Calculated properties

Calculations on AgCoRhF6 (P312) (at T = 300 K) with r²SCAN+U yield a 50% quantile of the κ_L-weighted phonon frequency distribution for a 100 nm grain size of 53 cm⁻¹ and a 90% quantile of the κ_L-weighted phonon frequency distribution for a 100 nm grain size of 190 cm⁻¹. Calculations on TiRuRhGa (F-43m) (at T = 600 K) with r²SCAN yield a 50% quantile of the κ_L-weighted phonon frequency distribution for a 100 nm grain size of 136 cm⁻¹ and a 90% quantile of the κ_L-weighted phonon frequency distribution for a 100 nm grain size of 212 cm⁻¹. Calculations on AgZn3(CO3)4 (C2) (at 300 K) with r²SCAN yield a 50% quantile of the κ_L-weighted phonon frequency distribution for a 100 nm grain size of 60 cm⁻¹ and a 90% quantile of the κ_L-weighted phonon frequency distribution for a 100 nm grain size of 182 cm⁻¹. With r²SCAN+U, we obtain for La2MnGaO6 (P2_1/c) (at T = 600 K) a 50% quantile of the κ_L-weighted phonon frequency distribution for a 100 nm grain size of 64 cm⁻¹ and a 90% quantile of the κ_L-weighted phonon frequency distribution for a 100 nm grain size of 410 cm⁻¹. Calculations on perovskite LaTmO3 (at T = 300 K) with r²SCAN yield a 50% quantile of the κ_L-weighted phonon frequency distribution for a 100 nm grain size of 62 cm⁻¹ and a 90% quantile of the κ_L-weighted phonon frequency distribution for a 100 nm grain size of 285 cm⁻¹. With r²SCAN, we obtain for NaBa3PaO6 (R-3c) (at T = 300 K) a 50% quantile of the κ_L-weighted phonon frequency distribution for a 100 nm grain size of 50 cm⁻¹ and a 90% quantile of the κ_L-weighted phonon frequency distribution for a 100 nm grain size of 393 cm⁻¹. Calculations on LiBaP (P63/mmc) (at 600 K) with r²SCAN+rVV10 yield a 50% quantile of the κ_L-weighted phonon frequency distribution for a 100 nm grain size of 53 cm⁻¹ and a 90% quantile of the κ_L-weighted phonon frequency distribution for a 100 nm grain size of 184 cm⁻¹. Calculations on AgIn2AsTe2 (I-4m2) (at T = 300 K) with r²SCAN+rVV10 yield a 50% quantile of the κ_L-weighted phonon frequency distribution for a 100 nm grain size of 40 cm⁻¹ and a 90% quantile of the κ_L-weighted phonon frequency distribution for a 100 nm grain size of 89 cm⁻¹.